SnGa3Sr2 (Fmmm, orthorhombic) / r²SCAN / bare conduction-electron plasma energy E_p: 2.25 eV / smallest eigenvalue of the unscreened plasma frequency tensor: 2.05 eV / lowest plasmon energy: 11.93 eV / solar absorptance α_s (opaque): 55 % / T_vis of a 10 nm film: 20 % / width of the photon-energy range with hyperbolic dispersion: 0.00 eV
La2Ni4CuAs3 (P-4m2) / r²SCAN / bare conduction-electron plasma energy E_p: 3.18 eV / smallest eigenvalue of the unscreened plasma frequency tensor: 1.84 eV / lowest plasmon energy: 14.59 eV / solar absorptance α_s (opaque): 49 % / T_vis of a 10 nm film: 32 % / width of the photon-energy range with hyperbolic dispersion: 0.00 eV
MoMnIr6 (P4/mmm) / r²SCAN / bare conduction-electron plasma energy E_p: 5.43 eV / smallest eigenvalue of the unscreened plasma frequency tensor: 4.77 eV / LSPR quality factor −ε′/ε″ (λ = 633 nm): 0.06 / solar absorptance α_s (opaque): 31 % / T_vis of a 10 nm film: 7 % / width of the photon-energy range with hyperbolic dispersion: 0.00 eV
Zn6Pt5Rh (P2/m, monoclinic) / r²SCAN / bare conduction-electron plasma energy E_p: 6.78 eV / smallest eigenvalue of the unscreened plasma frequency tensor: 5.95 eV / lowest plasmon energy: 16.81 eV / LSPR quality factor −ε′/ε″ (λ = 633 nm): 0.38 / solar absorptance α_s (opaque): 35 % / T_vis of a 10 nm film: 30 %
Al3Pd2Ir (P4/mmm, tetragonal) / r²SCAN / bare conduction-electron plasma energy E_p: 6.08 eV / smallest eigenvalue of the unscreened plasma frequency tensor: 5.89 eV / lowest plasmon energy: 19.36 eV / LSPR quality factor −ε′/ε″ (λ = 633 nm): 0.60 / solar absorptance α_s (opaque): 38 % / T_vis of a 10 nm film: 49 %
ordered BaAg2In0.5Ga1.5 (P-4m2, tetragonal) / r²SCAN / bare conduction-electron plasma energy E_p: 4.30 eV / smallest eigenvalue of the unscreened plasma frequency tensor: 3.20 eV / lowest plasmon energy: 10.35 eV / LSPR quality factor −ε′/ε″ (λ = 633 nm): 0.75 / solar absorptance α_s (opaque): 32 % / T_vis of a 10 nm film: 32 %
Hf6GeSb2 (P-62m) / r²SCAN / bare conduction-electron plasma energy E_p: 1.82 eV / smallest eigenvalue of the unscreened plasma frequency tensor: 1.76 eV / lowest plasmon energy: 17.83 eV / LSPR quality factor −ε′/ε″ (λ = 633 nm): 0.03 / solar absorptance α_s (opaque): 44 % / T_vis of a 10 nm film: 19 %
Sc4SbTe3 (I4/mmm, tetragonal) / r2SCAN+rVV10 / bare conduction-electron plasma energy E_p: 4.14 eV / smallest eigenvalue of the unscreened plasma frequency tensor: 2.82 eV / lowest plasmon energy: 16.58 eV / solar absorptance α_s (opaque): 57 % / T_vis of a 10 nm film: 56 % / width of the photon-energy range with hyperbolic dispersion: 0.00 eV